Calculated properties

1. wurtzite-phase Zn₀.₆₇Mg₀.₃₃O (0001) layer between two grounded Al-terminated CoAl (001) contacts, 8 cation planes thick, ordered alloy with zigzag chains of the rarer cation, CsCl-type CoAl strained to fit the film, single domain, at the interface that the polarization points toward: r²SCAN+rVV10 (remark: not checked against measurements; an interface reacted; the film reconstructed here) areal density of contacts from the film's O to the electrode's Al 7.3 per nm², shortest length of contacts from the film's O to the electrode's Al 1.78 Å, mean length of contacts from the film's O to the electrode's Al 1.82 Å, areal density of contacts from the film's Zn to the electrode's Al 8.6 per nm², shortest length of contacts from the film's Zn to the electrode's Al 2.62 Å, mean length of contacts from the film's Zn to the electrode's Al 2.72 Å